Relaxed structures from a DFT study of the reaction GeH2(g) + Cl* → GeH2Cl* (insertion in a surface bond) at a surface Si atom on Cl-covered Si(111)

They can include metastable forms, forms that only their symmetry keeps from distorting, and reference structures, such as a clean host or a free molecule. Many lattices were held, and may come from another functional. Learned potentials proposed many of the starting structures, and made any amorphous part.

A slab (9 Cl, 1 Ge, 11 H and 72 Si atoms), relaxed in r2SCAN+rVV10 with the first 27 atoms held:
93
Lattice="11.5311 0 0 -5.7655 9.9862 0 0 0 30" pbc="T T F"
H 0 0 6
H 3.844 0 6
H 7.687 0 6
H -1.922 3.329 6
H 1.922 3.329 6
H 5.765 3.329 6
H -3.844 6.657 6
H 0 6.657 6
H 3.844 6.657 6
Si 0 0 7.49
Si 3.844 0 7.49
Si 7.687 0 7.49
Si -1.922 3.329 7.49
Si 1.922 3.329 7.49
Si 5.765 3.329 7.49
Si -3.844 6.657 7.49
Si 0 6.657 7.49
Si 3.844 6.657 7.49
Si 0 2.219 8.275
Si 3.844 2.219 8.275
Si 7.687 2.219 8.275
Si -1.922 5.548 8.275
Si 1.922 5.548 8.275
Si 5.766 5.548 8.275
Si -3.844 8.877 8.275
Si 0 8.877 8.275
Si 3.844 8.877 8.275
Si 0.001 2.218 10.623
Si 3.844 2.218 10.622
Si 7.688 2.219 10.622
Si -1.92 5.548 10.623
Si 1.923 5.547 10.623
Si 5.766 5.548 10.621
Si -3.843 8.876 10.623
Si 0.001 8.876 10.622
Si 3.844 8.876 10.622
Si 1.923 1.108 11.407
Si 5.767 1.108 11.405
Si 9.61 1.109 11.406
Si 0.003 4.437 11.408
Si 3.845 4.437 11.406
Si 7.689 4.438 11.403
Si -1.92 7.767 11.408
Si 1.924 7.766 11.407
Si 5.766 7.766 11.406
Si 1.923 1.106 13.758
Si 5.769 1.109 13.756
Si 9.61 1.108 13.756
Si 0.005 4.437 13.76
Si 3.847 4.436 13.757
Si 7.694 4.44 13.752
Si -1.917 7.767 13.759
Si 1.924 7.765 13.758
Si 5.767 7.764 13.757
Si 3.848 0.002 14.543
Si -1.919 3.327 14.538
Si 1.928 3.325 14.543
Si 5.774 3.33 14.535
Si -3.84 6.657 14.54
Si 0.004 6.656 14.546
Si 3.846 6.654 14.544
Si 1.924 9.983 14.542
Si 5.766 9.982 14.539
Si 1.91 3.326 16.899
Si 5.768 3.325 16.888
Si 9.603 3.328 16.89
Si 7.687 6.649 16.893
Si 0.001 6.654 16.902
Si 3.842 6.651 16.899
Si -1.923 9.971 16.899
Si 1.921 9.981 16.897
Si 5.762 9.98 16.891
Si 3.841 2.213 17.639
Si -0.011 2.213 17.657
Si 7.688 2.213 17.666
Si -1.922 5.544 17.667
Si 1.922 5.543 17.673
Si 5.766 5.543 17.666
Si -3.848 8.867 17.659
Si 0.003 8.872 17.674
Si 3.843 8.87 17.666
Cl 0.022 2.213 19.713
Cl 7.711 2.22 19.723
Cl 4.037 2.326 19.72
Cl -1.913 5.548 19.725
Cl 1.929 5.529 19.732
Cl 5.786 5.562 19.724
Cl -3.826 8.894 19.717
Cl -0.008 8.889 19.731
Cl 3.846 8.874 19.724
Ge 2.803 1.559 22.07
H 4.11 0.661 22.171
H 3.633 2.851 22.482

A slab (9 Cl, 1 Ge, 11 H and 72 Si atoms), relaxed in r2SCAN+rVV10 with the first 27 atoms held:
93
Lattice="11.5311 0 0 -5.7655 9.9862 0 0 0 30" pbc="T T F"
H 0 0 6
H 3.844 0 6
H 7.687 0 6
H -1.922 3.329 6
H 1.922 3.329 6
H 5.765 3.329 6
H -3.844 6.657 6
H 0 6.657 6
H 3.844 6.657 6
Si 0 0 7.49
Si 3.844 0 7.49
Si 7.687 0 7.49
Si -1.922 3.329 7.49
Si 1.922 3.329 7.49
Si 5.765 3.329 7.49
Si -3.844 6.657 7.49
Si 0 6.657 7.49
Si 3.844 6.657 7.49
Si 0 2.219 8.275
Si 3.844 2.219 8.275
Si 7.687 2.219 8.275
Si -1.922 5.548 8.275
Si 1.922 5.548 8.275
Si 5.766 5.548 8.275
Si -3.844 8.877 8.275
Si 0 8.877 8.275
Si 3.844 8.877 8.275
Si 0.001 2.218 10.623
Si 3.845 2.218 10.622
Si 7.688 2.218 10.622
Si -1.921 5.546 10.623
Si 1.924 5.546 10.622
Si 5.767 5.548 10.622
Si -3.841 8.877 10.623
Si 0.002 8.875 10.623
Si 3.846 8.876 10.622
Si 1.924 1.109 11.408
Si 5.768 1.107 11.406
Si 9.611 1.108 11.406
Si 0.002 4.437 11.407
Si 3.846 4.437 11.406
Si 7.689 4.437 11.405
Si -1.919 7.765 11.407
Si 1.925 7.765 11.406
Si 5.768 7.766 11.405
Si 1.927 1.11 13.76
Si 5.769 1.107 13.757
Si 9.612 1.106 13.756
Si 0.002 4.436 13.758
Si 3.848 4.437 13.757
Si 7.69 4.437 13.755
Si -1.918 7.766 13.759
Si 1.926 7.764 13.757
Si 5.773 7.767 13.755
Si -1.92 3.325 14.538
Si 1.926 3.331 14.546
Si 5.77 3.326 14.541
Si -3.839 6.654 14.542
Si 0.005 6.654 14.543
Si 3.851 6.656 14.539
Si -5.76 9.984 14.54
Si -1.917 9.984 14.544
Si 1.925 9.982 14.542
Si 1.922 3.306 16.903
Si 5.769 3.32 16.894
Si 9.61 3.32 16.889
Si 3.847 6.647 16.894
Si -0.005 6.65 16.899
Si 7.688 6.65 16.896
Si -1.918 9.977 16.898
Si 1.923 9.978 16.896
Si 5.768 9.973 16.892
Si 1.921 5.532 17.643
Si -0.005 2.204 17.66
Si 3.852 2.208 17.667
Si 7.691 2.211 17.663
Si -1.923 5.537 17.664
Si 5.769 5.537 17.666
Si -3.84 8.868 17.667
Si 0.004 8.87 17.67
Si 3.846 8.869 17.664
Cl 0.018 2.246 19.714
Cl 3.842 2.234 19.724
Cl 7.698 2.223 19.721
Cl -1.89 5.542 19.721
Cl 5.78 5.543 19.725
Cl 2.045 5.713 19.749
Cl -3.834 8.873 19.725
Cl 0.005 8.876 19.729
Cl 3.865 8.901 19.722
H 1.978 3.359 21.896
H 0.025 4.526 21.912
Ge 1.543 4.846 22.226

A slab (9 Cl, 1 Ge, 11 H and 72 Si atoms), relaxed in r2SCAN+rVV10 with the first 27 atoms held:
93
Lattice="11.5311 0 0 -5.7655 9.9862 0 0 0 30" pbc="T T F"
H 0 0 6
H 3.844 0 6
H 7.687 0 6
H -1.922 3.329 6
H 1.922 3.329 6
H 5.765 3.329 6
H -3.844 6.657 6
H 0 6.657 6
H 3.844 6.657 6
Si 0 0 7.49
Si 3.844 0 7.49
Si 7.687 0 7.49
Si -1.922 3.329 7.49
Si 1.922 3.329 7.49
Si 5.765 3.329 7.49
Si -3.844 6.657 7.49
Si 0 6.657 7.49
Si 3.844 6.657 7.49
Si 0 2.219 8.275
Si 3.844 2.219 8.275
Si 7.687 2.219 8.275
Si -1.922 5.548 8.275
Si 1.922 5.548 8.275
Si 5.766 5.548 8.275
Si -3.844 8.877 8.275
Si 0 8.877 8.275
Si 3.844 8.877 8.275
Si 0.004 2.221 10.62
Si 3.84 2.223 10.625
Si 7.69 2.219 10.619
Si -1.914 5.537 10.623
Si 1.924 5.542 10.625
Si 5.755 5.541 10.63
Si -3.849 8.889 10.623
Si 0.004 8.878 10.619
Si 3.845 8.878 10.618
Si 1.921 1.123 11.427
Si 5.768 1.113 11.399
Si 9.614 1.111 11.4
Si 0.012 4.43 11.427
Si 3.833 4.431 11.441
Si 7.686 4.437 11.4
Si -1.926 7.764 11.369
Si 1.927 7.766 11.399
Si 5.765 7.766 11.399
Si 5.772 1.115 13.749
Si 9.619 1.114 13.75
Si 7.687 4.432 13.75
Si -1.927 7.764 13.703
Si 1.93 7.77 13.749
Si 5.762 7.77 13.748
Si 1.92 1.17 13.787
Si 0.051 4.407 13.788
Si 3.789 4.407 13.807
Si 0.014 0.006 14.526
Si 7.697 0.005 14.527
Si -1.909 3.335 14.527
Si 5.755 3.335 14.537
Si 3.846 6.646 14.533
Si -3.838 6.659 14.502
Si -0.008 6.655 14.474
Si -1.928 9.979 14.474
Si 1.917 3.325 14.793
Si -3.838 6.66 16.848
Si -0.038 6.692 16.807
Si -1.911 9.938 16.807
Si 0.025 0.029 16.875
Si 7.708 0.012 16.881
Si -1.887 3.336 16.877
Si 5.803 3.33 16.893
Si 3.866 6.692 16.889
Si 1.99 3.369 17.433
Si 3.945 2.115 17.636
Si -1.921 5.554 17.631
Si 5.787 5.56 17.645
Si 1.884 5.69 17.631
Si -3.837 8.873 17.631
Si 0.012 8.884 17.611
Si 7.724 2.23 17.655
Si 3.873 8.904 17.653
Si -0.024 2.206 17.756
Cl 4.123 1.7 19.726
Cl 7.651 2.237 19.717
Cl -1.909 5.548 19.696
Cl 5.947 5.652 19.7
Cl 1.619 6.058 19.721
Cl 3.843 8.832 19.716
Cl -3.838 8.884 19.695
Cl -0.019 8.867 19.675
Cl -0.391 1.987 19.782
Ge 2.521 3.681 20.088
H 3.782 4.403 20.593
H 1.816 3.279 21.41
